Computed values

| Crystal | Space group | System | Functional | Remark | Result |
|---|---|---|---|---|---|
| Pt5PdAg2 | C2/m | neutral Pt vacancy (next to 4 Pd and 8 Pt), 32-atom cell | MS-PBEl | - | density of states within about 0.4 eV of the Fermi level 1.137 states/eV per atom |
| fcc Ir | Fm-3m | Ag substituting for Ir, 1 in 27 | DFT (PBEsol) | - | density of states within about 0.4 eV of the Fermi level 0.990 states/eV per atom |
| tetragonal Mo$_5$Ta$_3$ | P4/mmm | Vac$_\text{Mo}^{×}$ (next to 2 Mo and 6 Ta), cell size N$_{atoms}$ = 32 | r²SCAN+SOC | - | density of states within about 0.4 eV of the Fermi level 0.657 states/eV per atom |
| monoclinic ordered In$_{0.5}$Ga$_{0.5}$S | P2$_1$/m | - | hybrid DFT (HSE06) | - | calculated smallest direct gap 2.007 eV |
| tetragonal TiScP (101) surface | P4/nmm | 13.1 Å thick film | rev-vdW-DF2 | doubtful: it includes the strain energy of another functional's geometry | surface energy 2.31 J/m² |
| tetragonal Zn$_2$IrMg (100) surface | I4/mmm | 5.7 Å thick film | HISS+SOC | - | work function 4.44 eV |
| NbS$_2$Br$_2$ | - | sheet | DFT (r2SCAN) | - | ionization energy 5.90 eV |
| rhombohedral SnZrHfS$_6$ | R3 | sheet, 1-layer slab | rVV10 | - | cleavage energy 0.35 J/m² |
| rhombohedral In$_8$Pt$_6$Si | R$\bar{3}$ | - | DFT (r2SCAN) | - | calculated band gap 0.00 eV |
| rhombohedral AlRu$_4$TaTi$_2$ | R3m | Ti$_\text{Al}^{×}$, 32-atom supercell, elemental reference states | hybrid DFT (HSE06) | doubtful: it includes the strain energy of another functional's geometry | formation energy 0.94 eV |
| tetragonal GaRh$_2$CaSi | I4mm | - | SevenNet-l3i5 (machine-learned potential) | - | elastic constant C44 34.25 GPa; Poisson's ratio (Hill average) 0.347; longitudinal speed of sound in a polycrystal 4.935 km/s; transverse speed of sound in a polycrystal 2.388 km/s; elastic Debye temperature 306.2 K |
| tetragonal Pd$_2$PtHf | P4/mmm | - | DFT (r2SCAN) | - | density of states within about 0.4 eV of the Fermi level 0.293 states/eV per atom |
| monoclinic Bi$_2$O$_2$Se (001) surface | C2/c | 11.5 Å thick film | DFT (PBEsol) | - | electron affinity 4.49 eV |
| Y2ZrRh3 | P-3m1 | Sr substituting for Y, 1 in 12 | PET-OMAD-S (machine-learned potential) | - | substitution energy 1.53 eV |
| monoclinic Cd$_2$CaCs$_2$O$_4$ | C2/m | F$_\text{O}$ (6-fold site), site fraction 1/12 | DFT (r2SCAN) | - | lattice constant a 13.75 Å; lattice constant b 3.750 Å; lattice constant c 9.500 Å; mean distance from the doped site to its nearest neighbour 2.398 Å; change in volume per atom 1.316 % |
| rhombohedral InCe$_3$C | R$\bar{3}$m | Hg$_\text{In}$, site fraction 1/7 | DFT (PBEsol) | - | lattice constant a 6.934 Å; lattice constant c 8.489 Å; mean distance from the doped site to its 12 nearest neighbours 3.460 Å; change in volume per atom -0.349 % |
| orthorhombic ordered Cd$_{0.875}$Zn$_{0.125}$S | Imm2 | - | GW (G0W0@r²SCAN) | - | calculated widest gap near the Fermi level 1.122 eV; calculated gap between filled and empty levels 1.122 eV |
| monoclinic CuAgFeO$_4$ | C2/c | Na$_\text{Ag}$, site fraction 1/4 | DFT (PBEsol) | - | lattice constant a 7.934 Å; lattice constant b 9.679 Å; lattice constant c 5.600 Å; mean distance from the doped site to its 4 nearest neighbours 2.170 Å; change in volume per atom -0.124 % |
| rhombohedral AcOH | R$\bar{3}$m | N$_\text{O}$, site fraction 1/8 | DFT (r2SCAN) | - | lattice constant a 4.205 Å; lattice constant c 20.89 Å; change in volume per atom 0.297 % |
| Na2SrPbCl6 | R3 | neutral H interstitial, 40-atom cell | DFT (PBEsol) | - | net spin moment of the cell 1 μB; largest spin moment on one atom 0.307 μB |
| rhombohedral ordered K$_{0.5}$Na$_{0.5}$HgBr$_3$ (11$\bar{2}$0) surface | R$\bar{3}$ | 10.7 Å thick film | DFT-LDA | - | electron affinity 4.07 eV |
| AlHf$_3$C$_2$ MAX phase | - | Vac$_\text{Hf}^{×}$ (6-fold site), cell size N$_{atoms}$ = 36 | DFT (r2SCAN) | - | density of states within about 0.4 eV of the Fermi level 0.254 states/eV per atom |
| SrCuInSe3 | P21/m | neutral Cu vacancy, 24-atom cell | r²SCAN+D3(BJ) | doubtful | net spin moment of the cell 0.333 μB; largest spin moment on one atom 0.051 μB |
| Zr4NbGa3 | I4/mcm | (101) surface, 11.7 Å film | DFT (r2SCAN) | - | work function 3.68 eV |
| monoclinic RhMg$_2$Ca$_8$ (001) surface | C2/m | 6.7 Å thick film | DFT (PBEsol) | - | work function 3.06 eV |
| tetragonal Co$_2$Fe$_3$ | I4/mmm | - | MACE-MPA-0 (machine-learned potential) | - | volume 11.7 Å³ per atom |
| tetragonal CuNi$_6$Co | P4/mmm | Cu$_\text{Ni}^{×}$ (next to 4 Co and 8 Ni), 32-atom supercell, elemental reference states | rev-vdW-DF2 | doubtful: it includes the strain energy of another functional's geometry | formation energy 0.28 eV |
| tetragonal Ga$_9$ZnMg$_2$ | P4/mmm | H$_\text{i}^{×}$, 24-atom supercell, elemental reference states | DFT (PBEsol) | - | formation energy 0.56 eV |
| Mg3La3PdIn2 | P-62m | (10-10) surface, 13.2 Å film | DFT (r2SCAN) | - | work function 2.97 eV |
| tetragonal Zn$_2$Ag$_2$Ba (100) surface | I4/mmm | 9.4 Å thick film | WC | - | calculated band gap 0.00 eV |
| LaPdSb2 | - | (100) film, about 9 Å thick, with Bi for the outermost Sb | DFT (PBEsol) | - | mean distance to the nearest neighbour 2.830 Å; height between the outermost atoms 7.770 Å; distance from a replaced site to the nearest atom of the rest of the film 2.718 Å |
| trigonal Cu1 La1 Ni3 Sc1 | P3m1 | - | DFT (r2SCAN) | doubtful: the cells may be in different spin or electronic states, so their differences needn't come from the stated change | energy of mixing from LaScCu4 and LaScNi4 in the P6/mmm structure 7.573 meV/atom |